Calculated properties

a mean-field microkinetic model on r²SCAN+rVV10//rev-vdW-DF2 (worse than guessing on published processes) run on thermal atomic layer deposition of copper on Cu(111) from Cu(dmap)2 and CH3CH(CH3)OH, dosed in that order, doses: 10 Pa for 2 s then 100 Pa for 10 s, with 5 s purges, dmap: 1-dimethylamino-2-propoxide (remark: this model missed its lab check; deposition by the precursor itself is probably false at low temperatures; the precursor already loosens a ligand as it lands; the model has no sink for the precursor's carbon, so any that stays limits growth; unlimited, CVD-like growth from an endless supply of gas) finished: net growth per cycle (GPC) of Cu at 100 °C = 330 atoms/nm², net growth per cycle (GPC) of Cu at 200 °C = 5400 atoms/nm², net growth per cycle (GPC) of Cu at 300 °C = 82000 atoms/nm²